Computed values

* bare NiAl(110) vs. amorphous SiO$_2$ (4.1 OH nm⁻²), initial uptake of Mo(CO)6 with no inhibitor, gas-phase precursor at a pressure of 10 Pa: transition-state theory on optB88-vdW//r²SCAN+rVV10 (no better than guessing on published processes) (remark: r2SCAN+rVV10 missed its lab check on sticking probabilities; first steps on ideal surfaces, not a film's selectivity; one patch of a glass that a learned potential made; the slab has a lower form; this approach missed its lab check on selectivity) log₁₀ of the uptake-rate ratio of NiAl(110) to SiO$_2$ at 150 °C 4.5, log₁₀ of the uptake-rate ratio of NiAl(110) to SiO$_2$ at 250 °C 2.4